DFT results

We ran r²SCAN+rVV10 on the reaction [C4H9S]* + Hf(MeCp)2Me(OMe) → Me* + [C4H9S]Hf(MeCp)2(OMe) (Hf(MeCp)2Me(OMe) = methoxo(methyl)bis(methylcyclopentadienyl)hafnium) at a full inhibitor layer of butanethiol (bound by BuSH + OH* → C4H9S* + H2O; 3.3 per nm²) on a-HfO2 slab with 6.7 surface OH per nm² (lateral cell area: 1.19 nm²) (remark: not checked against measurements; one patch of a glass that a learned potential made) and found that its transition-state energy (relative to the separated reactants) is 0.60 eV, its activation barrier (from the adsorbed state) is 1.66 eV, its reaction energy (from the separated reactants to the adsorbed products) is 0.22 eV and its reaction energy (from the separated reactants to the separated products) is 0.64 eV.
When CH3O(ads) on CoAl(110), mixed Al–Co termination (simulation cell of 0.91 nm² in the surface plane) is calculated with rev-vdW-DF2, the work function (6.6 per nm²) is 2.61 eV, the mean Bader charge per adsorbate (6.6 per nm²) is -0.87 e, the work function (7.7 per nm²) is 2.49 eV, the mean Bader charge per adsorbate (7.7 per nm²) is -0.87 e, the work function (8.8 per nm²) is 2.35 eV and the mean Bader charge per adsorbate (8.8 per nm²) is -0.87 e.
We ran RPBE//rev-vdW-DF2 on the reaction W((CH3)3CN)(N(CH3)2)* → W((CH3)3CN)* + N(CH3)2* on W(110) and found that its activation barrier from the adsorbed reactant is 1.30 eV.
When the reaction O-H* + MoCl5 → O-MoCl4* + HCl at a full inhibitor layer of 3-hexyne (bound by hexyne + H* → C6H11*; 2.7 per nm²), less one molecule per cell, on a-TiO2 slab with 4.1 surface OH per nm² (lateral cell area: 1.46 nm²) is calculated with optB88-vdW//r²SCAN+rVV10 (remark: not checked against measurements; an unconfirmed saddle; its electronic state is in doubt; one patch of a glass that a learned potential made), the transition-state energy (relative to the separated reactants) is -0.36 eV, the activation barrier (from the adsorbed state) is 1.00 eV and the shift of the transition-state energy by the inhibitor (inhibited less uninhibited surface, each at its best site) is 0.53 eV.
We ran transition-state theory on rev-vdW-DF2//r²SCAN+rVV10 on the etch step (*O)3SiF + CF2(g) → (*O)2SiF-CF2-*O (CF2 inserting into the Si-O back bond) on α-cristobalite SiO2(101) at a single-silanol coverage of 4.9 groups/nm² (periodic slab with a lateral area of 1.63 nm²) (remark: r2SCAN+rVV10 missed its lab check on barriers) and found that its log10 of the rate of crossing the barrier in s⁻¹ (from the gas at 1 Torr, per free site, 25 °C) is -5.5, its log10 of the rate of crossing the barrier in s⁻¹ (from the gas at 1 Torr, per free site, 250 °C) is -2.8, its log10 of the rate of crossing the barrier in s⁻¹ (from the gas at 1 Torr, per free site, 600 °C) is -1.2, its log10 of the rate constant of crossing the barrier in s⁻¹ (from the adsorbed state, 25 °C) is -0.6, its log10 of the rate constant of crossing the barrier in s⁻¹ (from the adsorbed state, 250 °C) is 4.4 and its log10 of the rate constant of crossing the barrier in s⁻¹ (from the adsorbed state, 600 °C) is 7.1.
When the gas-phase reaction VF → V + F is calculated with PBE0-D3(BJ) (remark: a ground state's spin is unsure), the bond dissociation enthalpy at 298 K is 576.0 kJ/mol and the reaction entropy at 298 K and 1 bar is 98 J/(mol K).
When a-In2O3:H_i is calculated with HISS (remark: a learned potential made the glass; not checked against measurements), the standard deviation over sites of the transition level (+1/-1, counting only the hydride at -1) is 0.20 eV.
When the reaction CH4* → CH3* + H* on Ni/Si-terminated NiSi(010) (axes b < a < c) is calculated with harmonic transition-state theory on r²SCAN+rVV10//rev-vdW-DF2 (remark: the same calculation in rev-vdW-DF2 missed its lab check on barriers), the log10 of the forward rate constant in s⁻¹ (200 °C) is -2.0, the log10 of the forward rate constant in s⁻¹ (300 °C) is 0.1, the log10 of the forward rate constant in s⁻¹ (400 °C) is 1.6, the log10 of the backward rate constant in s⁻¹ (300 °C, per site at unit coverages) is -4.7 and the log10 of the reaction probability per collision from the gas (300 °C) is -11.2.
We ran scalar-relativistic PBE0 on a neutral S atom interacting with a neutral Hg atom in vacuum (lowest state found, referenced to the free atoms) (remark: not checked against measurements) and found that its interaction energy (2.2 Å apart) is -0.441 eV and its interaction energy (2.4 Å apart) is -0.464 eV.
When a Zn atom (bonded to 3 O; to 4 O without the defect; 3.90 Å from the defect) at an O vacancy holding one H (charge -1; as H on metal; the missing O was bonded to 4 Zn; nearest metals Zn at 1.8 Å, Zn at 1.8 Å, Zn at 2.2 Å, Zn at 2.7 Å and Zn at 3.3 Å) in amorphous Ga-Zn oxide (Ga:Zn = 1:5) is calculated with LAK on r²SCAN geometries (remark: such values missed their lab check; a learned potential made the glass; metals trap two of the electrons, and in HSE06 such forms are almost never as stable as charge +1), the quadrupole coupling C_Q of ⁶⁷Zn is 7.6 MHz.
We ran optB88-vdW//rev-vdW-DF2 on the H-transfer step from adsorbed CH2CHCO to the Co(0001) surface, CH2CHCO* → CHCHCO* + H* (remark: not checked against measurements) and found that its reaction energy (each species adsorbed separately) is -0.08 eV.
We ran ωB97M-V//ωB97X-D3(BJ) on the loss of I⁻ from AsOI on gas-phase electron attachment to leave neutral AsO (remark: not checked against measurements) and found that its thermochemical threshold energy at 0 K is -0.87 eV.
When an In atom (with a share of the trapped electrons; neighbours O at 2.21, 2.28, 2.32, 2.33 and 2.36 Å; nearest metal Ga at 3.23 Å; 1.97 Å from the defect) at an O vacancy (charge 0; the missing O was bonded to 3 In and 1 Zn; nearest metals In at 1.9 Å, In at 2.0 Å, In at 2.4 Å, Zn at 2.7 Å and Ga at 3.6 Å) in amorphous indium gallium zinc oxide with an atomic ratio of In:Ga:Zn = 4:1:1 is calculated with HSE06 on r²SCAN geometries (remark: such values missed their lab check, which had only other elements; a learned potential made the glass; it may ionize in a larger cell; the sign means little, as η is near 1), the quadrupole coupling C_Q of ¹¹⁵In is 116 MHz and the field-gradient asymmetry η is 0.89.
When CH2CH(CH)O* on Pt(111) is calculated with rev-vdW-DF2 (remark: this method missed its lab check; some starts fell apart, so it may be short-lived), the formation energy (against CH4(g), H2O(g) and H2(g)) is 4.01 eV.
When Gd on Zr's site in PbZrO3 (Pbam) (with the pure elements as reservoirs) is calculated with hybrid DFT (HSE06) (remark: a hybrid suits this metal reservoir poorly; the guest's 4f shell is frozen; not checked against measurements), the formation energy with Fermi level in mid gap is 1.39 eV, the most stable charge with Fermi level in mid gap is -1 e and the formation energy with Fermi level at valence band top (charge -1) is 3.34 eV.
We ran r²SCAN+rVV10 on an InSe monolayer on a polar α-In2Se3 monolayer (1x1 on 1x1, misfit strain in the polar layer, its P away from InSe, 6-coordinate side at the interface) (remark: not checked against measurements) and found that its valence band maximum relative to the vacuum above (at 0.26 of the way from Γ to K) is -6.113 eV, its share of the valence band maximum on layer 1 from the bottom is 18 %, its share of the valence band maximum on layer 2 from the bottom is 82 %, its conduction band minimum relative to the vacuum above (at Γ) is -5.316 eV, its share of the conduction band minimum on layer 1 from the bottom is 90 % and its share of the conduction band minimum on layer 2 from the bottom is 10 %.
When the gas-phase dissociation AlMe2(NEtMe) → AlMe(NEtMe) + CH3 is calculated with PBE0-D3(BJ)//ωB97X-D3(BJ) (remark: not checked against measurements), the bond dissociation energy at 0 K is 3.42 eV.
When the short-circuited MoSi2/o-Hf0.5Zr0.5O2/MoSi2 heterostructure (polar Pca2_1 phase, Si-terminated electrodes, all layers (001)-oriented) (8 cation planes thick, ordered alloy, tetragonal MoSi2 strained to fit the film, abrupt single-domain model, polarization counted from cubic fluorite) is calculated with r²SCAN+rVV10 (remark: not checked against measurements), the lower principal strain of the electrode to fit the film (positive if tensile) is -0.4 % and the higher principal strain of the electrode to fit the film (positive if tensile) is 3.7 %.
We ran HSE06 on r²SCAN geometries on an O atom (bonded to 1 In and 3 Zn; 3.50 Å from the defect) at an O vacancy (charge 0; the missing O was bonded to 1 In, 1 Ga and 2 Zn; nearest metals Ga at 1.7 Å, Zn at 1.7 Å, In at 2.6 Å, Zn at 2.8 Å and Ga at 3.7 Å) in amorphous InGaZnO4 (cooled at 3 K/ps) (remark: such values missed their lab check; a learned potential made the glass) and found that its quadrupole coupling C_Q of ¹⁷O is 2.61 MHz.
We ran HSE06-D3(BJ)//r²SCAN+rVV10 on tetrakis(dimethylamido)hafnium adsorbed on a full inhibitor layer of HCOOH (bound by HCOOH + NH2* → CHO2* + NH3; 4.3 per nm²), less one molecule per cell, on amorphous Si3N4 with surface densities of 4.3 NH2 and 4.3 NH per nm² (lateral cell area: 1.16 nm²) (remark: not checked against measurements; one patch of a glass that a learned potential made; the slab has a lower form) and found that its molecular adsorption energy (negative if bound) is -1.12 eV.
We ran BEEF-vdW on rescaled rev-vdW-DF2 geometries on stepped Rh(211) with one Rh atom at a depth of 2.2 Å replaced by S (S does not stay on-site when relaxed) (remark: the same calculation in rev-vdW-DF2 missed its lab check on pure metals; metastable, as the impurity lies over 1 eV lower away from the site; reference state: run without spin, though it may be magnetic) and found that its segregation energy (from the like site 4.5 Å deep, negative if this site is favored) is -0.63 eV.
We ran rev-vdW-DF2//r²SCAN+rVV10 on thiophene adsorbed on bare Cu2O(111) (molecular adsorption, coverage 0.81 nm⁻²) (remark: not checked against measurements) and found that its adsorption energy (negative if bound) is -1.15 eV.
When the aqueous cleavage of the Si-O bond of Si(OSiH3)3-OH (a cluster model of SiO2) by HF2⁻ with NH4⁺ (3 further explicit waters, etchant at 1 mol/L, its parts already together, associative path) is calculated with PBE0-D3(BJ)/SMD//B3LYP-D4 (remark: this method missed its lab check; the change with temperature is unreliable), the log10 of the Eyring rate per bond in s⁻¹ (80 °C, 1 mol/L of preassociated etchant) is 3.0.
When gaseous RhCp(OH2)⁺ (cation of: aqua(cyclopentadienyl)rhodium) is calculated with ωB97M-V//ωB97X-D3(BJ), the ground-state spin multiplicity is 2.
We ran HSE06-D3(BJ)//r²SCAN+rVV10 on the reaction GaCl3(g) → GaCl2* + Cl* (dissociative adsorption) at two neighbouring top atoms (bare Si and bare Si) on otherwise H-saturated Si(111) (1.15 nm² slab cell) (remark: not checked against measurements) and found that its reaction energy (from the separated reactants to the product) is -3.24 eV.
We ran DD-PBE0 on HSE06 geometries on a vacancy of Ge next to interstitial F in zinc-blende SiGe (F-43m) (an ordered alloy, charge -1, spin 1, about Cs symmetry, nucleus: Si with 4 Ge at 2.40 to 2.42 Å, 2.42 Å from the atom with the most spin, mean of 2 alike, the lower in isotropic coupling's size of 2 such) (remark: the isotropic part lacks core polarization) and found that its isotropic ²⁹Si hyperfine coupling a is -9.90 MHz and its axial ²⁹Si hyperfine coupling b (A∥ = a + 2b) is -2.56 MHz.
We ran r²SCAN-D4//ωB97X-D3(BJ) on the gas-phase dissociative ionization e⁻ + IrCp(NH3) → Ir(NH3) + Cp⁺ + 2 e⁻ (remark: not checked against measurements) and found that its thermochemical threshold energy at 0 K is 11.81 eV.
We ran transition-state theory on r²SCAN+rVV10 on MoO2Cl2 adsorbed on Ru(0001) with 1 ML of H in fcc hollow sites (A = 1.01 nm², P = 10 Pa) (remark: not checked against measurements; another reaction may be faster) and found that its log10 of the equilibrium fractional coverage by the intact molecule, ignoring reactions (250 °C) is -8.4.
We ran r²SCAN+rVV10 on an unsupported 6-cation-layer (001) slab cleaved from ferroelectric o-Hf0.5Zr0.5O2 (Pca21) (polar axis c, Hf and Zr in alternate planes, 1×2 cell, with 2 × (OH⁻ added on the positive face and H⁺ added on the negative face), doped with 1 Si for Hf per 53 Å² cell, dopants in the outermost cation layer at the polarization's negative face) (remark: not checked against measurements; includes a lasting rearrangement of the host) and found that its mean effective coordination number of Si is 4.0, its mean bond length of Si is 1.635 Å, its mean Bader charge of Si is 3.22 e and its mean change in the bond vectors far from the dopants is 0.01 Å.
When the rock-salt TiN(001) / bcc W(110) junction (stacking from bottom to top, 12:15 coincidence cell, strain ≤ 1.7%, close-packed rows rotated by 8° from one crystal to the next) is calculated with LAK + Landauer transport (remark: the same calculation in r2SCAN missed its lab check on sharp joins of pure metals; an idealized interface), the specific resistance is 1.78 fΩ m², the mean electron reflection probability (incident from the lower TiN) is 69.8 %, the mean electron reflection probability (incident from the upper W) is 51.5 % and the Landauer conductance per area is 0.3402 ×10¹⁵ S/m².
We ran DFT (r2SCAN) on a Zn atom (bonded to 4 O at 1.93 to 2.04 Å) in amorphous indium gallium zinc oxide with an atomic ratio of In:Ga:Zn = 1:1:2 (quenched, defect-free, sample ID 6) (remark: such values missed their lab check; a learned potential made the glass) and found that its quadrupole coupling C_Q of ⁶⁷Zn is 14.1 MHz and its field-gradient asymmetry η is 0.68.
We ran rev-vdW-DF2 on solid Sn(PMe3)2Cl4 (molecular crystal, space group P21/c, Z = 2 in the primitive cell) (remark: this method missed its lab check on differences between like compounds; probably too high, as the crystal has no thermal expansion or disorder; a very soft mode may overstate the entropy and pressure) and found that its sublimation entropy at 298 K and 1 bar is 241 J/(mol K).